DFT results

Within a learned potential, Reuss's bound at 300 K, on a structure that the potential relaxed and DFT didn't, MgNb2CN2 (space group P-3m1, No. 164) is found to have a Reuss bulk modulus at 300 K by a learned potential of 238.1 GPa.
Within PET-MAD, Reuss's bound at 300 K (on a structure that the potential relaxed and DFT didn't), α-ThSi2-type LaSi2 (space group I41/amd) is found to have a Reuss bulk modulus at 300 K by a learned potential of 64 GPa.
Within a learned potential, Reuss's bound at 300 K, on a structure that the potential relaxed and DFT didn't, NaLa3O4 (space group Pm-3m, No. 221) is found to have a Reuss bulk modulus at 300 K by a learned potential of 125.6 GPa.
Within a learned potential, Reuss's bound at 300 K, on a structure that the potential relaxed and DFT didn't, Rh5Zn2GaB2 (space group P4/mbm) is found to have a Reuss bulk modulus at 300 K by a learned potential of 208.8 GPa.